Within DFT (PBE), a rhombohedral GeSb2Te4(10-11) slab (film thickness 11.2 Å) is found to have a surface energy of 0.2 J/m2.
a Sr2CN2Cl2(0 1 0) slab (#12) (film thickness 6.3 Å) was studied in DFT (PBEsol), where its ionization energy equals 4.7 eV.
a L12 PtFe3(1 1 1) slab (film thickness 4.2 Å) was studied in DFT (PBEsol), where its mean distance to the nearest neighbour equals 2.560 Å, its distance between the film's outermost nuclei equals 2.109 Å and its shortest distance between two atoms equals 2.548 Å.
a GeSiCSn(11-20) slab (#160) (film thickness 7.5 Å) was studied in DFT (PBE), where its mean distance to the nearest neighbour equals 2.061 Å, its distance between the film's outermost nuclei equals 6.796 Å and its shortest distance between two atoms equals 1.791 Å.